Calculated properties

non-crystalline InGaZnO4 formed by cooling at 3 kelvin per picosecond, O atom (bonded to 2 Ga and 1 Zn at 1.85 to 1.94 Å), defect-free quenched configuration #1; HSE06 on r2SCAN geometries (remark: such values missed their lab check; a learned potential made the glass); nuclear quadrupole coupling constant C_Q of ¹⁷O 5.64 MHz